First-principles data

SiO2/Si(111) stack (structure 2), O atom (bonded to 2 Si at 1.60 to 1.62 Å with an angle of 159°; 3.9 Å from the defect's centre; 1.9 Å into the amorphous SiO2 from the interface) at a Si dangling bond (backed by three Si, a centre of the Pb family) (charge -1; 0.6 Å into the Si from the interface) in a stack by HSE06 ΔSCF (remark: atoms' shifts narrowly missed their lab check; one small model of the interface) -> O 1s BE shift vs. the same atom without the defect -0.50 eV
polar orthorhombic (Pca21) HfO2 with Al on 6.25% of the cation sites and H on 3.12% of the anion sites, stress-free, one quasi-random Hf30Al2O62H2 cell, uniform polarization reversal with the polar and spacer layers swapping roles by HSE06 on r2SCAN+rVV10 geometries (remark: not checked against measurements; may be too low, as this method's own top may lie elsewhere; another path to the same state is lower) -> energy barrier for polarization reversal 54.3 meV per formula unit
Ti diffusion along the coincidence interface of Cu(111) with Ti-terminated TiN(111), matched at 4:3 surface cells, rotated by 30°, TiN strained by -2.4% and -2.4% by r2SCAN (remark: this method missed its lab check; an idealized interface; may depend on the cell's width) -> migration energy of the Ti–vacancy pair on Cu sites along [-101] 0.76 eV, migration energy of the Ti–vacancy pair on Cu sites along [1-21] 0.76 eV
CH3O adsorbed on Ir(111) precovered with 1.9 hfac per nm², 1.61 nm² cell, hfac: hexafluoroacetylacetonate by rev-vdW-DF2 (remark: this method missed its lab check on clean surfaces; the clean surface's cell may differ in width) -> change in adsorption energy relative to the clean surface (positive = weaker binding) -0.06 eV
amorphous In-Ga-Zn-O (In:Ga:Zn = 1:2:1), In atom (neighbours O at 2.09, 2.11, 2.15, 2.17 and 2.34 Å; nearest metal Ga at 3.04 Å; 4.83 Å from the defect) at an O vacancy with two H 2.4 and 2.7 Å away (charge +1; as H2; the missing O was bonded to 1 In, 1 Ga and 1 Zn; the metals nearest to the vacant site are Ga at 2.0 Å, Zn at 2.0 Å, In at 2.9 Å, Ga at 3.1 Å and Ga at 3.2 Å) by HSE06 on r2SCAN geometries (remark: a learned potential made the glass; this form is never the stable one in HSE06) -> s contribution to the local spin moment in the PAW sphere 0.004 electrons, spin-up minus spin-down p occupancy of the atom's PAW sphere 0.000 electrons, atomic d spin population ρd within the PAW radius 0.000 electrons
polar orthorhombic (Pca21) HfO2 with Lu on 6.25% of the cation sites and compensating vacancies on 1.56% of the O sites, (001) film at 0% biaxial strain, one quasi-random Hf30Lu2O63 cell, uniform polarization reversal with oxygen crossing the cation planes, through Pbcm by r2SCAN+rVV10 -> volume per cation site at the transition state 32.62 Å3, calculated energy gap (at the transition state) 3.70 eV
AlI3 adsorbed on the Al-terminated Ni2Al3(10-11) surface by r2SCAN+rVV10//rev-vdW-DF2 (remark: the same calculation in rev-vdW-DF2 missed its lab check on binding energies; some starts fell apart, so it may be short-lived) -> ΔG of adsorption at 200 °C and a pressure of 10 Pa, harmonic adsorbate model -1.67 eV, ΔG of adsorption at 300 °C and a pressure of 10 Pa, harmonic adsorbate model -1.40 eV, ΔG of adsorption at 400 °C and a pressure of 10 Pa, harmonic adsorbate model -1.14 eV
ordered Hf0.5Zr0.5O2 (Pc), pair made of Ta on the Hf site and the H interstitial, net spin 0 μB at charge 0 and 1 μB at charge -1, in a metastable form at charge -1 by HSE06 -> acceptor level (-/0) above Ev 4.81 eV, acceptor level (-/0) below Ec 0.80 eV